{"compound": "bare Cu(111)", "system": "reaction Hf(NMe2)4 → Hf(NMe2)3* + NMe2* (Hf(NMe2)4 = tetrakis(dimethylamido)hafnium) at a full inhibitor layer of hexanethiol (bound by HexSH → C6H13S* + ½ H2; 6.1 per nm²), 1.48 nm² cell, gas at 10 Pa", "method": "transition-state theory on rev-vdW-DF2//r2SCAN+rVV10", "remark": "not checked against measurements; a surface atom is drawn up, over an unknown barrier; from a constrained structure, not a true saddle; its electronic state is in doubt; with estimated vibrations", "log10 of the rate constant of the reaction from the adsorbed state in s⁻¹ (250 °C)": -25.9}
{"compound": "amorphous SiO2 with 4.1 OH per nm²", "system": "reaction O-[C2H6ClSi]* + Hf(NMe2)4 → O-Hf(NMe2)3* + [C2H6ClSi]NMe2 (Hf(NMe2)4 = tetrakis(dimethylamido)hafnium) at a full inhibitor layer of dichlorodimethylsilane (bound by SiMe2Cl2 + H* → SiC2H6Cl* + HCl; 2.8 per nm²), less one molecule per cell,, 1.45 nm² cell", "method": "r2SCAN+rVV10", "remark": "not checked against measurements; one patch of a glass that a learned potential made; the slab has a lower form", "reaction energy (from the separated reactants to the adsorbed products) [eV]": -0.63, "reaction energy (from the separated reactants to the separated products) [eV]": -0.73}
{"compound": "gas-phase oxidative addition of H2 to Ru(CH2CHCH2)2 to form RuH2(CH2CHCH2)2", "method": "transition-state theory with Eckart tunneling on ωB97M-V//ωB97X-D3(BJ)", "remark": "this method missed its lab check on rates; in ωB97M-V at 300 °C it's limited by collisions, so only an upper bound; overstated, as the saddle lies below the reactants; may be far slower at low pressure", "log10 of the rate constant in cm³ molecule⁻¹ s⁻¹ (100 °C, high-pressure limit)": -8.8, "log10 of the rate constant in cm³ molecule⁻¹ s⁻¹ (200 °C, high-pressure limit)": -8.8, "log10 of the rate constant in cm³ molecule⁻¹ s⁻¹ (300 °C, high-pressure limit)": -8.7, "log10 of the rate constant in cm³ molecule⁻¹ s⁻¹ (400 °C, high-pressure limit)": -8.7}
{"compound": "vacant O site with NH introduced, near the interface of amorphous Al2O3 on amorphous InGa3Zn2O8", "system": "at a depth of 0.3 Å in amorphous InGa3Zn2O8 from interface 1", "method": "r2SCAN", "remark": "one site in one model; shallow levels aren't counted; the passivant doesn't stay bonded at the defect", "stable charge with the Fermi level at the VBM of amorphous InGa3Zn2O8 [e]": 1, "stable charge with the Fermi level at the CBM of amorphous InGa3Zn2O8 [e]": 0.00}
{"compound": "neutral La atom interacting with a neutral Ir atom in vacuum", "system": "head-on impact, CM-frame energies, lowest electronic state obtained", "method": "scalar-relativistic ωB97M-V", "remark": "not checked against measurements", "distance of closest approach (at 1000 eV) [Å]": 0.769, "distance of closest approach (at 3000 eV) [Å]": 0.569}
{"compound": "perovskite phase of NaNbO3", "system": "R3c, stress-free, axes a_pc ≤ b_pc ≤ c_pc", "method": "LDA", "remark": "not checked against measurements; functionals give different space groups", "mean polar displacement of Nb along a [Å]": 0.107, "mean polar displacement of Nb along b [Å]": 0.107, "mean polar displacement of Nb along c [Å]": 0.107}
{"compound": "gas-phase reaction SiCl2(PH3) → SiCl2 + PH3", "method": "PBE0-D3(BJ)", "remark": "not checked against measurements", "bond dissociation enthalpy at 298 K [kJ/mol]": 48.2, "reaction entropy at 298 K and 1 bar [J/(mol K)]": 134}
{"compound": "gaseous gallium triiodide (GaI3)", "system": "I atom (bonded to Ga; one of 3 alike), isolated, in vacuum", "method": "PBEsol ΔSCF on r2SCAN+rVV10 geometries", "remark": "its lab check passed, but lacked some of these elements", "core-level I 3d5/2 binding energy (from the vacuum level, calibrated to one measured line) [eV]": 626.51, "core-level I 3d5/2 binding-energy shift (relative to I bonded to H in gaseous HI) [eV]": -1.05}
{"compound": "cubic NiSi2 (nickel disilicide)", "space_group": "Fm-3m", "system": "Si monovacancy (V_Si)", "method": "RPBE", "remark": "the same calculation in r2SCAN missed its lab check on diffusion in compounds; which defect holds an off-stoichiometry is unsure", "activation energy of diffusion, formation plus migration (stoichiometric crystal at 300 °C) [eV]": 1.89}
{"compound": "CH3CHCH* → CH3CCH* + H* on Ru/Si-terminated RuSi(110) with the CsCl structure", "method": "optB88-vdW//rev-vdW-DF2", "remark": "the same calculation in rev-vdW-DF2 missed its lab check", "activation barrier from the adsorbed reactant [eV]": 0.84}
{"compound": "3-atom Rh nucleus on a substrate-free MoS2 monolayer with one S vacancy for every 16 top S sites", "system": "most stable structure located, not reacted with the substrate", "method": "rev-vdW-DF2", "remark": "the same calculation in r2SCAN+rVV10 missed its lab check", "energy per atom relative to the bulk metal [eV]": 1.49, "binding energy per atom against free atoms (positive if bound) [eV]": 4.63}
{"compound": "non-crystalline In–Ga–Zn oxide with [In]:[Ga]:[Zn] = 2:1:2", "system": "O atom (neighbours In at 2.03 Å (which has 4 O), In at 2.12 Å (5 O), In at 2.25 Å (5 O), In at 2.30 Å (6 O); 1.85 Å from the defect) at an O vacancy (charge +2; the missing O was bonded to 2 In and 1 Zn; nearest metals In at 2.3 Å, In at 2.4 Å, Zn at 2.8 Å, In at 2.8 Å and In at 3.1 Å)", "method": "r2SCAN ΔSCF", "remark": "not checked against measurements; a learned potential made the glass; without the cell's charged background, about 0.2 eV higher per unit of positive charge", "core-level O 1s binding-energy shift (relative to its element's mean in the defect-free film) [eV]": 0.66}
{"compound": "tetragonal (P42/nmc) ZrO2 with Lu on 6.25% of the cation sites and compensating vacancies on 1.56% of the O sites", "system": "clamped to the polar phase's (111) plane at -2% biaxial strain, in its own lowest orientation, one quasi-random Zr30Lu2O63 cell", "method": "r2SCAN+rVV10", "remark": "not checked against measurements", "mean optical permittivity": 5.03}
{"compound": "monoclinic (P21/c) HfO2 with Al on 6.25% of the cation sites and compensating vacancies on 1.56% of the O sites", "system": "clamped to the polar phase's (001) plane at 0% biaxial strain, in its own lowest orientation, one quasi-random Hf30Al2O63 cell", "method": "r2SCAN+rVV10", "density [g/cm³]": 9.847, "effective polar phonon frequency [cm-1]": 345}
{"compound": "gaseous MoF2", "method": "PBE0-D3(BJ)", "Mo-F distance (centre to ligand) [Å]": 1.871, "intrinsic atomic orbital charge on the central Mo [e]": 1.07, "Bader charge on the central Mo [e]": 1.36}
{"compound": "neutral Be atom interacting with a neutral P atom in vacuum", "system": "lowest state found, referenced to the free atoms", "method": "scalar-relativistic LDA", "remark": "not checked against measurements", "interaction energy (0.07 Å apart) [eV]": 7853.9, "interaction energy (0.1 Å apart) [eV]": 4679.0, "interaction energy (0.125 Å apart) [eV]": 3291.7, "interaction energy (0.15 Å apart) [eV]": 2433.3, "interaction energy (0.2 Å apart) [eV]": 1481.2, "interaction energy (0.25 Å apart) [eV]": 992.7}